Relaxed structures from a DFT study of S on Ge's site next to interstitial O in Ge (Fd-3m)

They can include metastable forms and reference structures, such as a clean host or a free molecule. Learned potentials proposed many of the starting structures, and made any amorphous part.

A periodic cell (Ge255OS, charge +2), relaxed in HSE06:
257
Lattice="-11.372 11.372 11.372 11.372 -11.372 11.372 11.372 11.372 -11.372" pbc="T T T"
Ge 8.532 8.534 -8.533
Ge 12.789 7.105 -7.107
Ge 9.953 9.954 -7.106
Ge 7.11 12.797 -7.106
Ge 8.52 5.693 -5.678
Ge 14.21 5.686 -5.688
Ge 5.694 8.538 -5.696
Ge 11.373 8.531 -5.689
Ge 8.533 11.377 -5.689
Ge 5.688 14.217 -5.689
Ge 12.793 4.265 -4.264
Ge 9.955 7.108 -4.265
Ge 15.629 7.109 -4.267
Ge 7.11 9.954 -4.267
Ge 4.264 12.799 -4.265
Ge 4.266 18.473 -4.267
Ge 8.541 8.539 -2.852
Ge 5.696 11.385 -2.852
Ge 8.533 2.845 -2.843
Ge 14.211 2.843 -2.844
Ge 5.686 5.725 -2.844
Ge 11.376 5.688 -2.844
Ge 17.047 5.684 -2.85
Ge 2.881 8.529 -2.844
Ge 2.844 14.219 -2.844
Ge 12.795 1.424 -1.416
Ge 4.299 4.224 -1.444
Ge 9.96 4.26 -1.424
Ge 15.632 4.265 -1.424
Ge 7.134 7.112 -1.422
Ge 12.796 7.11 -1.425
Ge 4.268 9.978 -1.422
Ge 9.957 9.954 -1.421
Ge 7.111 12.801 -1.421
Ge 4.266 15.639 -1.425
Ge 1.421 18.475 -1.424
Ge 8.522 0.005 0.008
Ge 14.212 -0.002 0.003
Ge 5.702 2.84 0.044
Ge 11.375 2.839 0.002
Ge 17.047 2.838 -0.005
Ge 8.546 5.685 -0.003
Ge 14.214 5.687 0
Ge -0.004 8.545 0.044
Ge 11.378 8.531 -0.003
Ge 5.735 8.579 -0.037
Ge 2.842 11.39 -0.003
Ge 8.541 11.385 -0.006
Ge 5.687 14.222 -0.003
Ge 2.843 17.057 0
S 3.002 5.845 0.081
O 1 3.841 0.195
Ge 12.791 -1.423 1.423
Ge 4.264 1.393 1.405
Ge 9.955 1.417 1.424
Ge 15.633 1.418 1.423
Ge 21.292 1.392 1.437
Ge 7.14 4.267 1.431
Ge 12.797 4.255 1.418
Ge 18.462 4.26 1.422
Ge 9.962 7.106 1.418
Ge 1.423 9.984 1.431
Ge 7.129 9.973 1.432
Ge 4.263 12.805 1.418
Ge 1.412 15.64 1.418
Ge 1.416 21.305 1.422
Ge 4.38 7.224 1.497
Ge 1.661 4.504 1.659
Ge 8.53 -2.846 2.844
Ge 14.216 -2.843 2.842
Ge 0.009 -0.003 2.839
Ge 5.687 -0.014 2.845
Ge 11.374 -0.006 2.849
Ge 17.062 0.004 2.839
Ge 14.215 2.836 2.847
Ge 11.375 5.671 2.832
Ge 17.049 5.685 2.845
Ge 8.54 8.528 2.834
Ge 5.684 11.384 2.834
Ge -2.85 14.217 2.849
Ge 2.827 14.219 2.832
Ge -0.008 17.058 2.847
Ge 2.842 19.892 2.845
Ge 2.966 2.832 2.911
Ge 8.542 2.831 2.855
Ge 5.72 5.662 2.869
Ge -0.011 5.809 2.911
Ge 2.818 8.564 2.87
Ge -0.013 11.385 2.855
Ge 12.797 7.086 4.245
Ge 4.242 15.641 4.244
Ge 7.113 -4.262 4.27
Ge 4.261 -1.428 4.264
Ge 9.949 -1.426 4.267
Ge 15.638 -1.419 4.26
Ge 1.415 1.441 4.261
Ge 7.107 1.415 4.265
Ge 12.792 1.413 4.272
Ge -1.403 4.258 4.261
Ge 4.319 4.278 4.34
Ge 9.957 4.261 4.267
Ge 15.633 4.26 4.265
Ge 7.123 7.126 4.274
Ge 1.434 7.162 4.34
Ge 9.954 9.945 4.255
Ge -1.429 9.951 4.265
Ge 4.283 9.966 4.274
Ge -4.269 12.792 4.267
Ge 1.418 12.801 4.267
Ge 7.102 12.798 4.254
Ge -1.431 15.636 4.272
Ge 11.367 8.493 5.65
Ge 5.649 14.211 5.65
Ge 8.535 -5.69 5.693
Ge 11.373 -2.852 5.688
Ge 5.686 -2.846 5.688
Ge 2.85 0.008 5.678
Ge 8.53 -0.006 5.688
Ge 14.222 -0.008 5.694
Ge 5.725 2.83 5.727
Ge 11.376 2.839 5.69
Ge 0.007 2.851 5.698
Ge -2.836 5.694 5.678
Ge 2.85 5.693 5.718
Ge 8.533 5.677 5.688
Ge 14.214 5.681 5.684
Ge -5.69 8.529 5.688
Ge 5.685 8.528 5.694
Ge -0.013 8.568 5.727
Ge -2.85 11.373 5.688
Ge 2.834 11.377 5.688
Ge 8.513 11.356 5.661
Ge -0.004 14.22 5.69
Ge 9.964 -4.262 7.13
Ge 15.636 -4.265 7.083
Ge 1.42 -1.414 7.1
Ge 7.106 -1.423 7.108
Ge 12.782 -1.43 7.115
Ge -1.422 1.422 7.109
Ge 4.267 1.419 7.116
Ge 9.948 1.421 7.105
Ge -4.257 4.264 7.1
Ge 1.423 4.267 7.125
Ge 7.127 4.266 7.131
Ge 12.793 4.264 7.108
Ge -1.425 7.11 7.116
Ge 4.271 7.115 7.128
Ge 9.951 7.103 7.104
Ge -4.267 9.95 7.108
Ge 7.105 9.949 7.108
Ge 12.797 9.894 7.053
Ge 1.422 9.971 7.131
Ge -7.105 12.808 7.13
Ge -1.422 12.791 7.105
Ge 4.259 12.794 7.104
Ge 9.928 12.771 7.077
Ge -4.274 15.625 7.115
Ge 7.05 15.64 7.052
Ge 11.333 11.27 8.432
Ge 8.426 14.178 8.432
Ge 14.138 -8.545 8.548
Ge 11.356 -5.763 8.548
Ge 2.842 -2.837 8.523
Ge 8.524 -2.848 8.534
Ge 0.004 0.004 8.527
Ge 5.688 -0.006 8.535
Ge 11.374 0.005 8.529
Ge -2.84 2.848 8.527
Ge 2.846 2.839 8.537
Ge 8.541 2.839 8.543
Ge -5.681 5.685 8.523
Ge -0.004 5.689 8.537
Ge 5.686 5.679 8.539
Ge 11.371 5.682 8.528
Ge -2.849 8.532 8.535
Ge 2.835 8.53 8.539
Ge 8.514 8.511 8.524
Ge 14.213 8.519 8.522
Ge -5.692 11.368 8.534
Ge -0.005 11.384 8.543
Ge 5.667 11.358 8.524
Ge 9.801 -7.157 9.849
Ge 7.097 -4.266 9.948
Ge 12.752 -4.229 9.929
Ge 9.954 -1.424 9.938
Ge 12.789 1.431 9.948
Ge -7.11 9.94 9.948
Ge 9.935 9.925 9.941
Ge -4.268 12.798 9.938
Ge 7.081 12.779 9.941
Ge 4.261 -1.422 9.951
Ge 1.421 1.42 9.953
Ge 7.112 1.415 9.952
Ge -1.423 4.265 9.953
Ge 4.265 4.259 9.956
Ge 9.952 4.267 9.956
Ge -4.266 7.105 9.951
Ge 1.416 7.108 9.956
Ge 7.101 7.099 9.956
Ge 4.256 9.945 9.956
Ge -1.428 9.956 9.952
Ge 11.15 -8.75 11.086
Ge 8.506 -5.708 11.359
Ge 5.679 -2.844 11.372
Ge 2.843 -0.001 11.372
Ge 8.534 -0.006 11.38
Ge 0.002 2.845 11.371
Ge 5.689 2.838 11.376
Ge 11.367 2.846 11.374
Ge -2.844 5.687 11.372
Ge 2.841 5.684 11.373
Ge 8.527 5.684 11.375
Ge -5.688 8.523 11.372
Ge -0.006 8.533 11.376
Ge 5.679 8.522 11.371
Ge 11.366 8.519 11.367
Ge -8.552 11.35 11.359
Ge 8.511 11.355 11.357
Ge 4.261 -4.262 12.796
Ge 9.922 -4.265 12.777
Ge 1.424 -1.422 12.793
Ge 7.1 -1.421 12.791
Ge -1.416 1.428 12.796
Ge 4.263 1.42 12.793
Ge 9.945 1.427 12.796
Ge -4.265 4.268 12.793
Ge 1.421 4.264 12.793
Ge 7.105 4.263 12.795
Ge -7.106 7.105 12.796
Ge -1.424 7.107 12.793
Ge 4.26 7.104 12.794
Ge 9.947 7.104 12.795
Ge -4.265 9.944 12.791
Ge 7.098 9.941 12.79
Ge 8.526 -8.519 14.211
Ge 2.842 -2.84 14.219
Ge 8.514 -2.841 14.217
Ge 0.002 -0.002 14.21
Ge 5.682 0.001 14.216
Ge -2.846 2.846 14.21
Ge 2.842 2.842 14.212
Ge -5.683 5.685 14.219
Ge -0.002 5.685 14.212
Ge 5.686 5.687 14.214
Ge 7.101 -4.267 15.636
Ge 4.266 -1.415 15.642
Ge 1.423 1.419 15.632
Ge -1.425 4.266 15.632
Ge 4.264 4.263 15.631
Ge 1.419 7.107 15.631
Ge 7.109 7.109 15.632
Ge -0.016 2.827 17.043
Ge 2.837 5.681 17.048
Ge 2.838 0.007 17.065
Ge 5.676 2.844 17.06
Ge 1.41 4.253 18.456
Ge 1.371 1.272 21.221

A periodic cell (Ge255OS, charge +1, net moment 1 μB), relaxed in r2SCAN:
257
Lattice="-11.3521 11.3521 11.3521 11.3521 -11.3521 11.3521 11.3521 11.3521 -11.3521" pbc="T T T"
Ge 8.52 8.517 -8.504
Ge 9.94 9.941 -7.081
Ge 7.1 12.769 -7.092
Ge 11.357 8.512 -5.672
Ge 8.517 11.365 -5.659
Ge 7.104 4.253 -4.25
Ge 9.942 7.088 -4.256
Ge 7.105 9.882 -4.305
Ge 7.076 15.612 -4.26
Ge 4.277 7.09 -4.241
Ge 5.649 11.259 -2.924
Ge 5.626 17.001 -2.857
Ge 2.852 2.832 -2.818
Ge 8.521 2.834 -2.833
Ge 14.194 2.835 -2.835
Ge 5.688 5.669 -2.826
Ge 11.363 5.671 -2.84
Ge 8.518 8.504 -2.841
Ge 8.452 14.201 -2.791
Ge 2.836 19.864 -2.837
Ge 7.058 12.635 -1.511
Ge 4.122 15.577 -1.535
Ge 1.417 1.421 -1.411
Ge 7.094 1.419 -1.418
Ge 12.773 1.415 -1.417
Ge 18.451 1.415 -1.41
Ge 4.265 4.255 -1.407
Ge 9.94 4.254 -1.419
Ge 15.61 4.252 -1.412
Ge 1.421 7.087 -1.408
Ge 7.103 7.09 -1.414
Ge 12.775 7.09 -1.415
Ge 4.25 9.912 -1.422
Ge 9.937 9.925 -1.418
Ge 1.419 18.444 -1.418
Ge 5.478 14.001 -0.282
Ge 2.832 0.005 0.007
Ge 8.516 0.003 0
Ge 14.204 0.007 0
Ge 19.872 -0.003 0.006
Ge 0 2.838 0.008
Ge 5.676 2.833 0.007
Ge 11.357 2.837 0
Ge 17.035 2.838 0.005
Ge 2.842 5.671 0.009
Ge 8.517 5.671 0.002
Ge 14.193 5.673 0.004
Ge 0.002 8.509 0.005
Ge 5.676 8.503 0.001
Ge 11.353 8.507 0.001
Ge 2.836 11.345 -0.008
Ge 8.499 11.331 -0.006
Ge 2.83 17.005 -0.01
Ge 0.003 19.862 0.005
O 6.692 15.232 0.188
Ge 1.423 -1.423 1.422
Ge 12.791 -1.406 1.428
Ge 18.455 -1.421 1.424
Ge -1.414 1.415 1.425
Ge 4.257 1.415 1.426
Ge 9.933 1.421 1.416
Ge 15.618 1.421 1.425
Ge 1.422 4.253 1.427
Ge 7.089 4.255 1.418
Ge 12.773 4.255 1.42
Ge -1.415 7.092 1.426
Ge 4.258 7.091 1.426
Ge 9.932 7.091 1.417
Ge 1.421 9.929 1.419
Ge 7.094 9.917 1.424
Ge 12.778 9.922 1.418
Ge 9.945 12.736 1.414
Ge -1.415 12.767 1.424
Ge 4.248 12.76 1.437
Ge 1.412 15.605 1.421
Ge -1.415 18.448 1.427
Ge 0.004 -0.003 2.844
Ge 5.677 -0.008 2.842
Ge 11.355 0.005 2.833
Ge 17.037 -0.002 2.84
Ge -2.834 2.835 2.842
Ge 2.839 2.835 2.849
Ge 8.502 2.834 2.829
Ge 14.193 2.837 2.838
Ge 0.005 5.674 2.844
Ge 5.672 5.672 2.847
Ge 11.347 5.672 2.832
Ge -2.83 8.512 2.844
Ge 2.844 8.516 2.841
Ge 8.515 8.504 2.843
Ge 14.193 8.507 2.839
Ge 11.361 11.329 2.847
Ge 0.011 11.354 2.84
Ge 5.69 11.35 2.84
Ge -2.833 14.19 2.837
Ge 2.844 14.202 2.84
Ge 0 17.025 2.844
Ge 2.843 19.855 2.834
Ge 8.508 -2.825 2.858
Ge 9.913 4.255 4.238
Ge 12.762 7.094 4.246
Ge 7.116 -4.207 4.334
Ge 12.823 -4.245 4.302
Ge 4.257 -1.425 4.258
Ge 9.951 -1.412 4.264
Ge 15.618 -1.426 4.251
Ge 1.418 1.417 4.267
Ge 7.094 1.415 4.257
Ge 12.769 1.419 4.25
Ge -1.418 4.256 4.261
Ge 4.251 4.254 4.271
Ge 15.608 4.256 4.257
Ge -4.255 7.094 4.26
Ge 1.422 7.096 4.261
Ge 7.094 7.089 4.262
Ge -1.411 9.934 4.26
Ge 4.264 9.935 4.263
Ge 9.933 9.922 4.263
Ge -4.251 12.774 4.255
Ge 1.43 12.774 4.263
Ge 7.097 12.769 4.276
Ge -1.414 15.603 4.262
Ge 4.29 15.61 4.25
Ge 1.424 18.444 4.256
Ge 17.031 -2.872 5.648
Ge 11.318 2.83 5.643
Ge 8.528 -5.673 5.711
Ge 14.222 -5.686 5.705
Ge 5.671 -2.804 5.719
Ge 11.359 -2.84 5.688
Ge 2.838 -0.003 5.68
Ge 8.512 -0.001 5.68
Ge 14.181 -0.016 5.657
Ge -0.006 2.84 5.686
Ge 5.678 2.835 5.68
Ge 17.022 2.827 5.672
Ge -2.841 5.67 5.68
Ge 2.83 5.68 5.691
Ge 8.514 5.672 5.678
Ge 14.174 5.674 5.659
Ge -5.677 8.51 5.676
Ge 0.004 8.513 5.68
Ge 5.681 8.513 5.679
Ge 11.354 8.507 5.68
Ge 8.525 11.346 5.684
Ge -2.831 11.359 5.669
Ge 2.845 11.352 5.68
Ge -5.664 14.185 5.684
Ge 0.007 14.188 5.68
Ge 5.687 14.195 5.69
Ge -2.832 17.021 5.679
Ge 2.854 17.033 5.669
Ge 12.718 4.258 7.039
Ge 7.101 -7.096 7.115
Ge 12.797 -7.095 7.126
Ge 4.259 -4.256 7.107
Ge 9.947 -4.252 7.118
Ge 1.42 -1.419 7.1
Ge 7.101 -1.401 7.121
Ge 12.775 -1.422 7.101
Ge -1.42 1.448 7.134
Ge 4.26 1.416 7.097
Ge 9.932 1.415 7.095
Ge 15.593 1.399 7.07
Ge 1.404 4.252 7.116
Ge 7.098 4.252 7.097
Ge -1.433 7.102 7.094
Ge 4.264 7.093 7.099
Ge 9.932 7.092 7.097
Ge 15.59 7.097 7.081
Ge -4.263 9.946 7.081
Ge 1.423 9.931 7.099
Ge 7.099 9.931 7.1
Ge 12.769 9.93 7.098
Ge -7.093 12.772 7.097
Ge -1.414 12.768 7.098
Ge 4.261 12.769 7.101
Ge 1.434 15.606 7.09
Ge 14.096 2.805 8.423
Ge 8.52 -8.519 8.527
Ge 5.675 -5.676 8.526
Ge 11.358 -5.683 8.529
Ge 14.184 -2.855 8.516
Ge 2.837 -2.837 8.524
Ge 8.512 -2.84 8.527
Ge -0.001 0.001 8.523
Ge 5.677 0.01 8.532
Ge 11.341 -0.015 8.515
Ge 2.843 2.838 8.518
Ge 8.517 2.835 8.517
Ge -0.012 5.706 8.537
Ge 5.684 5.674 8.516
Ge 11.35 5.672 8.512
Ge -2.856 8.521 8.5
Ge 2.851 8.518 8.513
Ge 8.519 8.513 8.517
Ge 0.002 11.345 8.517
Ge -5.675 11.354 8.513
Ge 5.684 11.352 8.517
Ge 9.934 -7.097 9.944
Ge 7.095 -4.26 9.943
Ge 4.262 -1.422 9.94
Ge 9.931 -1.427 9.942
Ge 1.435 1.409 9.932
Ge 7.103 1.419 9.942
Ge 12.753 1.406 9.926
Ge 4.269 4.251 9.934
Ge 9.935 4.256 9.935
Ge -4.341 7.133 9.857
Ge 1.445 7.095 9.942
Ge 7.102 7.093 9.934
Ge -7.107 9.946 9.926
Ge -1.433 9.93 9.93
Ge 4.266 9.933 9.938
Ge 9.936 9.928 9.94
Ge -1.359 4.207 9.972
Ge -5.684 8.528 11.337
Ge 0.038 8.543 11.333
Ge 8.516 -5.676 11.359
Ge 5.679 -2.84 11.361
Ge 2.847 -0.006 11.363
Ge 8.518 -0.004 11.36
Ge 0.045 2.812 11.404
Ge 5.684 2.834 11.357
Ge 11.35 2.832 11.352
Ge 2.859 5.672 11.357
Ge 8.52 5.679 11.355
Ge 5.687 8.513 11.354
S -2.541 5.734 11.574
Ge -7.091 7.094 12.742
Ge 7.1 -7.097 12.777
Ge 4.261 -4.263 12.775
Ge 7.101 -1.424 12.778
Ge 4.271 1.411 12.776
Ge 1.464 4.25 12.795
Ge 7.104 4.253 12.766
Ge 4.272 7.092 12.774
Ge -4.256 9.931 12.761
Ge -1.242 7.169 12.911
Ge -3.961 4.475 13.031
Ge 5.68 -5.68 14.194
Ge 5.685 -0.007 14.197
Ge 2.865 2.821 14.211
Ge 5.685 5.662 14.184
Ge -5.654 5.782 14.247
Ge 2.853 8.511 14.188
Ge -2.72 2.793 14.28
Ge 0.087 5.644 14.271
Ge 4.259 -1.424 15.609
Ge 1.426 1.409 15.616
Ge 4.275 4.253 15.62
Ge 7.105 7.073 15.596
Ge -1.36 4.257 15.69
Ge 2.844 -0.009 17.035
Ge 0.044 2.82 17.079
Ge -1.414 1.411 18.464
Ge 0.005 -0.007 19.878

A periodic cell (Ge255OS, charge +1, net moment 1 μB), relaxed in HSE06:
257
Lattice="-11.372 11.372 11.372 11.372 -11.372 11.372 11.372 11.372 -11.372" pbc="T T T"
Ge 8.532 8.534 -8.529
Ge 7.106 7.112 -7.106
Ge 12.789 7.105 -7.106
Ge 9.954 9.957 -7.106
Ge 7.115 12.8 -7.106
Ge 8.515 5.692 -5.671
Ge 5.686 8.531 -5.684
Ge 11.373 8.531 -5.687
Ge 8.532 11.375 -5.686
Ge 5.69 14.215 -5.686
Ge 9.954 7.108 -4.264
Ge 15.632 7.107 -4.266
Ge 7.108 9.951 -4.265
Ge 4.266 12.793 -4.265
Ge 7.085 4.264 -4.242
Ge 8.529 2.847 -2.841
Ge 14.214 2.842 -2.845
Ge 5.665 5.723 -2.818
Ge 11.376 5.687 -2.845
Ge 17.053 5.685 -2.849
Ge 8.539 8.536 -2.848
Ge 5.684 11.367 -2.843
Ge 2.847 14.214 -2.842
Ge 12.798 1.424 -1.417
Ge 4.321 4.219 -1.369
Ge 9.959 4.261 -1.424
Ge 15.635 4.266 -1.424
Ge 7.131 7.111 -1.416
Ge 12.796 7.109 -1.424
Ge 4.244 9.948 -1.43
Ge 9.956 9.954 -1.42
Ge 7.105 12.792 -1.423
Ge 4.268 15.637 -1.425
Ge 1.426 18.478 -1.42
Ge 8.535 -0.004 0.007
Ge 14.215 -0.001 0.004
Ge 11.377 2.842 0
Ge 17.052 2.84 -0.004
Ge 8.547 5.684 0.002
Ge 14.218 5.692 -0.001
Ge 11.379 8.531 -0.002
Ge 5.718 8.558 -0.025
Ge 2.841 11.377 -0.004
Ge 8.538 11.38 -0.004
Ge -0.002 14.213 0.005
Ge 5.687 14.216 -0.003
Ge 2.842 17.055 -0.002
Ge 5.732 2.815 0.056
O 1.048 3.833 0.209
S 3.165 5.705 0.248
Ge 12.796 -1.424 1.425
Ge 4.272 1.388 1.417
Ge 9.962 1.416 1.423
Ge 15.637 1.421 1.423
Ge 21.305 1.41 1.432
Ge 7.153 4.26 1.445
Ge 12.799 4.264 1.412
Ge 18.469 4.265 1.419
Ge 9.962 7.108 1.421
Ge 1.417 9.95 1.405
Ge 7.121 9.964 1.427
Ge -1.425 12.792 1.425
Ge 4.26 12.798 1.415
Ge 1.412 15.638 1.419
Ge -1.424 18.478 1.426
Ge 4.258 18.478 1.415
Ge 1.417 21.31 1.423
Ge 4.443 7.169 1.555
Ge 1.725 4.472 1.684
Ge 14.219 -2.842 2.846
Ge 0.01 0.003 2.84
Ge 5.692 -0.021 2.85
Ge 11.378 -0.004 2.846
Ge 17.066 0.005 2.842
Ge 14.217 2.848 2.837
Ge -2.841 2.858 2.839
Ge 11.378 5.675 2.833
Ge 17.054 5.686 2.845
Ge 8.541 8.529 2.838
Ge -0.002 11.366 2.842
Ge 5.684 11.38 2.834
Ge 2.828 14.213 2.831
Ge -0.008 17.057 2.85
Ge 5.675 17.056 2.832
Ge 2.84 19.894 2.844
Ge 2.969 2.799 2.945
Ge 8.555 2.827 2.862
Ge 5.777 5.655 2.927
Ge 0.022 5.796 2.888
Ge 2.833 8.539 2.851
Ge -2.846 14.215 2.851
Ge -1.389 4.269 4.249
Ge 12.801 7.088 4.247
Ge 4.242 15.638 4.243
Ge 12.791 -4.262 4.264
Ge 4.26 -1.43 4.267
Ge 9.948 -1.423 4.26
Ge 15.64 -1.417 4.264
Ge 1.421 1.421 4.283
Ge 7.111 1.414 4.268
Ge 12.796 1.429 4.256
Ge 9.966 4.264 4.273
Ge 15.638 4.261 4.266
Ge 7.16 7.124 4.311
Ge 1.441 7.158 4.334
Ge -1.424 9.948 4.262
Ge 9.956 9.948 4.256
Ge 4.279 9.956 4.264
Ge -4.27 12.795 4.273
Ge 1.416 12.791 4.26
Ge 7.101 12.796 4.254
Ge -1.433 15.637 4.276
Ge 4.329 4.269 4.351
Ge 14.208 -5.688 5.687
Ge 5.684 -2.847 5.686
Ge 11.366 -2.843 5.682
Ge 2.85 -0.005 5.693
Ge 8.532 -0.006 5.689
Ge 14.218 0.013 5.673
Ge 5.731 2.827 5.738
Ge 11.381 2.841 5.69
Ge 0.008 2.851 5.696
Ge -2.828 5.693 5.672
Ge 2.855 5.692 5.718
Ge 8.56 5.678 5.714
Ge 14.218 5.682 5.686
Ge -5.684 8.531 5.687
Ge 5.69 8.53 5.694
Ge 11.372 8.497 5.653
Ge -0.008 8.564 5.723
Ge -2.846 11.372 5.686
Ge 2.837 11.371 5.683
Ge 8.516 11.36 5.664
Ge -0.003 14.214 5.686
Ge 5.651 14.21 5.651
Ge 2.839 17.057 5.684
Ge 12.768 -7.097 7.103
Ge 9.921 -4.258 7.082
Ge 15.615 -4.252 7.105
Ge 1.421 -1.422 7.11
Ge 7.101 -1.421 7.107
Ge 12.783 -1.401 7.086
Ge -1.421 1.423 7.109
Ge 4.266 1.417 7.122
Ge 9.949 1.426 7.106
Ge -4.252 4.265 7.097
Ge 1.424 4.267 7.124
Ge 7.133 4.268 7.138
Ge 12.799 4.263 7.111
Ge -7.102 7.103 7.105
Ge -1.423 7.111 7.114
Ge 4.275 7.116 7.128
Ge 9.969 7.106 7.121
Ge 12.8 9.901 7.055
Ge -4.267 9.955 7.109
Ge 1.424 9.97 7.128
Ge 7.107 9.951 7.11
Ge -7.115 12.83 7.147
Ge -1.423 12.794 7.106
Ge 4.259 12.791 7.102
Ge 9.931 12.778 7.079
Ge 1.421 15.634 7.106
Ge 7.054 15.64 7.051
Ge 11.34 11.279 8.436
Ge 8.437 14.187 8.441
Ge 11.311 -5.701 8.499
Ge 2.844 -2.842 8.529
Ge 8.522 -2.841 8.525
Ge 14.187 -2.829 8.508
Ge 0.004 0.003 8.529
Ge 5.686 -0.003 8.538
Ge 11.369 0.005 8.524
Ge -2.843 2.843 8.529
Ge 2.845 2.842 8.539
Ge 8.542 2.84 8.548
Ge -5.678 5.684 8.522
Ge -0.005 5.689 8.537
Ge 5.689 5.682 8.541
Ge 11.382 5.681 8.538
Ge -2.848 8.533 8.534
Ge 2.837 8.531 8.539
Ge 8.52 8.515 8.527
Ge 14.216 8.522 8.523
Ge -5.692 11.378 8.535
Ge -0.003 11.384 8.542
Ge 5.671 11.361 8.526
Ge 14.146 -8.51 8.577
Ge 9.819 -7.13 9.835
Ge 7.103 -4.263 9.947
Ge 12.701 -4.221 9.865
Ge 9.931 -1.401 9.939
Ge 12.789 1.424 9.947
Ge -7.108 9.947 9.948
Ge 9.94 9.932 9.943
Ge -4.252 12.785 9.947
Ge 7.087 12.784 9.94
Ge 4.264 -1.423 9.955
Ge 1.422 1.421 9.956
Ge 7.099 1.43 9.956
Ge -1.424 4.262 9.954
Ge 4.261 4.267 9.958
Ge 9.956 4.266 9.961
Ge -4.265 7.106 9.95
Ge 1.418 7.108 9.956
Ge 7.105 7.102 9.959
Ge -1.419 9.95 9.953
Ge 4.259 9.946 9.956
Ge 11.172 -8.718 11.087
Ge 11.356 -2.821 11.346
Ge 8.517 -5.703 11.359
Ge 5.685 -2.844 11.374
Ge 2.845 0 11.375
Ge 8.516 0.011 11.375
Ge 0.002 2.845 11.373
Ge 5.681 2.848 11.377
Ge -2.844 5.686 11.372
Ge 2.84 5.689 11.376
Ge 8.529 5.684 11.379
Ge -5.689 8.525 11.369
Ge -0.001 8.53 11.377
Ge 5.683 8.526 11.374
Ge 11.368 8.522 11.369
Ge -8.55 11.356 11.362
Ge 8.52 11.365 11.359
Ge 4.265 -4.26 12.798
Ge 9.951 -4.258 12.757
Ge 1.425 -1.42 12.795
Ge 7.107 -1.421 12.794
Ge -1.418 1.425 12.796
Ge 4.265 1.421 12.797
Ge -4.266 4.265 12.791
Ge 1.422 4.265 12.796
Ge 7.107 4.263 12.799
Ge -1.421 7.105 12.794
Ge 4.264 7.106 12.797
Ge -4.261 9.942 12.789
Ge 7.105 9.948 12.791
Ge 8.531 -2.85 14.207
Ge 2.846 -2.836 14.222
Ge 0.005 0.001 14.214
Ge 5.687 0.001 14.219
Ge -2.844 2.845 14.211
Ge 2.844 2.844 14.216
Ge 0 5.685 14.215
Ge 5.687 5.687 14.218
Ge -2.844 8.525 14.212
Ge 7.109 -4.264 15.632
Ge 4.267 -1.409 15.649
Ge 1.422 1.424 15.637
Ge -1.427 4.267 15.633
Ge 4.261 4.268 15.638
Ge -4.28 7.109 15.619
Ge -2.867 5.688 17.033
Ge 2.843 0.019 17.074
Ge -0.009 2.837 17.052
Ge 5.675 2.849 17.066
Ge 1.377 1.286 21.223
